First-principles data

* gallium zinc oxide (amorphous, 5 Ga per 1 Zn), O atom (of a hydroxyl; neighbours Ga at 1.85 Å (which has 4 O), Zn at 2.12 Å (4 O); H at 0.982 Å; 0.98 Å from the defect) at interstitial H (charge +1; as a hydroxyl; nearest metals Ga at 2.3 Å, Zn at 2.4 Å, Zn at 2.8 Å, Ga at 3.0 Å and Ga at 3.3 Å), 1 eV broadening, energy scale calibrated to ZnO's measured peak: r2SCAN with a full core hole (remark: such values missed their lab check; a learned potential made the glass) O K-edge XANES onset energy at σ = 0.25 Mb 533.80 eV, spectral centroid E_c of the oxygen K-edge absorption in the range 528 to 548 eV 539.33 eV, E_peak (O K-edge XAS, peak 1 of 2) 537.7 eV, O K-edge XAS peak position (peak 2 of 2) 539.9 eV
* amorphous indium gallium zinc oxide with an atomic ratio of In:Ga:Zn = 3:2:1, O atom (neighbours Ga at 1.84 Å (which has 4 O), Ga at 2.08 Å (6 O), In at 2.13 Å (4 O), In at 2.39 Å (6 O)), defect-free, quenched sample 5, 1 eV broadening, energy scale calibrated to ZnO's measured peak: r2SCAN with a full core hole (remark: such values missed their lab check; a learned potential made the glass) O K-edge XANES onset energy at σ = 0.25 Mb 532.24 eV, spectral centroid E_c of the oxygen K-edge absorption in the range 528 to 548 eV 538.36 eV, E_peak (O K-edge XAS, peak 1 of 3) 534.1 eV, O K-edge XAS peak position (peak 2 of 3) 536.2 eV, O K-edge absorption peak energy (3rd of 3 peaks) 538.4 eV
* indium zinc oxide (amorphous, 1 In per 5 Zn), O atom (neighbours Zn at 1.84 Å (which has 3 O), Zn at 1.96 Å (4 O), Zn at 1.99 Å (3 O), Zn at 2.03 Å (4 O); 1.88 Å from the defect) at an O vacancy (charge 0; the missing O was bonded to 1 In and 4 Zn; nearest metals Zn at 1.7 Å, Zn at 1.7 Å, In at 2.3 Å, Zn at 2.3 Å and Zn at 2.4 Å), 1 eV broadening, energy scale calibrated to ZnO's measured peak: r2SCAN with a full core hole (remark: such values missed their lab check; a learned potential made the glass; it may ionize in a larger cell) O K-edge XANES onset energy at σ = 0.25 Mb 531.37 eV, spectral centroid E_c of the oxygen K-edge absorption in the range 528 to 548 eV 538.92 eV, E_peak (O K-edge XAS, peak 1 of 3) 532.4 eV, O K-edge XAS peak position (peak 2 of 3) 537.4 eV, O K-edge absorption peak energy (3rd of 3 peaks) 541.5 eV
* indium zinc oxide (amorphous, 1 In per 2 Zn), O atom (neighbours Zn at 1.97 Å (which has 4 O), Zn at 2.02 Å (4 O), Zn at 2.12 Å (5 O), In at 2.44 Å (6 O)), defect-free, quenched sample 3, 1 eV broadening, energy scale calibrated to ZnO's measured peak: r2SCAN with a full core hole (remark: such values missed their lab check; a learned potential made the glass) O K-edge XANES onset energy at σ = 0.25 Mb 531.33 eV, spectral centroid E_c of the oxygen K-edge absorption in the range 528 to 548 eV 538.25 eV, E_peak (O K-edge XAS, peak 1 of 3) 533.2 eV, O K-edge XAS peak position (peak 2 of 3) 538.5 eV, O K-edge absorption peak energy (3rd of 3 peaks) 547.3 eV